Crystal  Symmetry  System  Theory  E$_{vac}$ − E$_{CBM}$ [eV]
(001)-oriented aluminum phosphide surface  P4$_{2}$/mnm  15.6 Å slab  PBEsol  3.9